1. surface reaction MoCl₅_ads → MoCl₄_ads + Cl_ads on Mo(321) with 7.2 × 10¹⁴ cm⁻² of preadsorbed CO, slab cell with a surface area of 1.11 nm²: harmonic transition-state theory on r²SCAN+rVV10//rev-vdW-DF2 (remark: the same calculation in rev-vdW-DF2 missed its lab check on clean surfaces' barriers; the layer rearranges into a higher form than its reference, and a lower one may exist; any barrier to entering the layer is left out; may be too fast, as any rise to the separated fragments isn't counted) log10(reaction probability per collision from the gas) at 300 °C, site blocking by the layer ignored 0.0
2. elementary step IrCl(CO)₃* → Ir(CO)₃* + Cl* on the Si-precovered (7.6 per nm²) Si-terminated IrSi(011) surface, axes b < a < c, slab cell with a surface area of 1.57 nm²: harmonic transition-state theory on optB88-vdW//rev-vdW-DF2 (remark: the same calculation in rev-vdW-DF2 missed its lab check on clean surfaces' barriers; no saddle, as the path falls straight to the products; may be too fast, as any rise to the separated fragments isn't counted) log10 of the probability of reaction per surface impingement from the gas at 300 °C 0.0
3. reaction Ru(C2H5)Cp(CO)2* → Ru(cyclo[CCHCHCHCH])(C2H5)(CO)2* + H* on Ru(10-15) precovered with 8.9 O per nm², slab cell with a surface area of 1.69 nm²: harmonic transition-state theory on RPBE//rev-vdW-DF2 (remark: the layer has a lower arrangement that the search missed; the layer rearranges into a higher form than its reference, and a lower one may exist; the search may have missed a lower arrangement of the layer; may be too fast, as any rise to the separated fragments isn't counted) log10(reaction probability per collision from the gas) at 300 °C, site blocking by the layer ignored -12.3
4. reaction Co(acac)2* → Co(CH3C(O)CHC(CH2)O)(acac)* + H* on Si-terminated CoSi2(111) precovered with 2.7 acac per nm², 1.49 nm² cell, acac: acetylacetonate: harmonic transition-state theory on r²SCAN+rVV10//rev-vdW-DF2 (remark: the same calculation in rev-vdW-DF2 missed its lab check on clean surfaces' barriers; the barrier may be far too high, as the path may not begin at the reactant's lowest pose; the surface itself rearranges; the layer rearranges into a higher form than its reference, and a lower one may exist; the search may have missed a lower arrangement of the layer; may be too fast, as any rise to the separated fragments isn't counted; may be bound too weakly, as this method favours another spin) log10(reaction probability per collision from the gas) at 300 °C, site blocking by the layer ignored -16.0
5. the reaction CoH(PF3)4* → Co(PF3)4* + H* on Co/Si-terminated CoSi(100) precovered with 5.1 CH3 per nm², 1.56 nm² cell: harmonic transition-state theory on optB88-vdW//rev-vdW-DF2 (remark: the same calculation in rev-vdW-DF2 missed its lab check on clean surfaces' barriers; the barrier may be too high, as the path starts above the reactants' lowest state; may be too fast, as any rise to the separated fragments isn't counted) log10(reaction probability per collision from the gas) at 300 °C, site blocking by the layer ignored -2.5
6. RhCl₃* dissociation to RhCl₂* + Cl* on Si/Rh(111) with 9.9 Si atoms/nm², slab cell with a surface area of 1.01 nm²: harmonic transition-state theory on r²SCAN+rVV10//rev-vdW-DF2 (remark: the same calculation in rev-vdW-DF2 missed its lab check on clean surfaces' barriers; the slab's lower magnetic state isn't used; may be too fast, as any rise to the separated fragments isn't counted) log10 of the probability of reaction per surface impingement from the gas at 300 °C 0.0
7. dissociation step RuH₂(PF₃)₄(a) → RuH₂(PF₃)₃(a) + PF₃(a) on the Al-terminated RuAl(100) slab with extra Al preadsorbed at an areal density of 14.9 nm⁻², slab cell with a surface area of 1.61 nm²: harmonic transition-state theory on RPBE//rev-vdW-DF2 (remark: the layer is metastable; may be too fast, as any rise to the separated fragments isn't counted) log10 of the probability of reaction per surface impingement from the gas at 300 °C -13.9
8. BH₃* dissociation to BH₂* + H* on B/Ir(211) with 3.7 B atoms/nm², slab cell with a surface area of 1.09 nm²: harmonic transition-state theory on optB88-vdW//rev-vdW-DF2 (remark: the same calculation in rev-vdW-DF2 missed its lab check on clean surfaces' barriers; no saddle was found on the path) log10 of the probability of reaction per surface impingement from the gas at 300 °C 0.0
9. MoO₂Br₂(ads) → MoOBr₂(ads) + O(ads) on MoSi₂(112) (tetragonal, Si termination, Br precoverage 6.5 nm⁻²), slab cell with a surface area of 1.24 nm²: harmonic transition-state theory on RPBE//rev-vdW-DF2 (remark: the layer has a lower arrangement that the search missed; the saddle has no imaginary mode on a rigid slab; the surface itself rearranges; may be too fast, as any rise to the separated fragments isn't counted) log10(reaction probability per collision from the gas) at 300 °C, site blocking by the layer ignored -23.3
10. step Cu(acac)2* → Cu(CH₃C(O)CHC(CH₂)O)(acac)* + H* on an Al-terminated θ-CuAl₂(001) slab carrying 1.6 preadsorbed CH₃CH(CH₂)CH₃ per nm², 1.83 nm² cell, acac: acetylacetonate: harmonic transition-state theory on optB88-vdW//rev-vdW-DF2 (remark: the same calculation in rev-vdW-DF2 missed its lab check on clean surfaces' barriers; the surface itself rearranges; counts from the reactant's rearranged layer; may be too fast, as any rise to the separated fragments isn't counted) log10(reaction probability per collision from the gas) at 300 °C, site blocking by the layer ignored 0.0
11. H–I bond scission in HI* to give H* and I* on Si-terminated tetragonal WSi₂(112) in the presence of 4.8 preadsorbed Cl per nm², slab cell with a surface area of 1.24 nm²: harmonic transition-state theory on optB88-vdW//rev-vdW-DF2 (remark: the same calculation in rev-vdW-DF2 missed its lab check on clean surfaces' barriers; any barrier to entering the layer is left out) log10(reaction probability per collision from the gas) at 300 °C, site blocking by the layer ignored -3.5
12. dissociation of adsorbed SiH₂I₂ into SiH₂I* and I* on Si-terminated Mo₃Si(110) bearing 3.7 N(CH₃)₂ per nm², slab cell with a surface area of 1.35 nm²: harmonic transition-state theory on rev-vdW-DF2 (remark: this method missed its lab check on clean surfaces' barriers; the layer rearranges into a higher form than its reference, and a lower one may exist; the search may have missed a lower arrangement of the layer; any barrier to entering the layer is left out) log10(reaction probability per collision from the gas) at 300 °C, site blocking by the layer ignored 0.0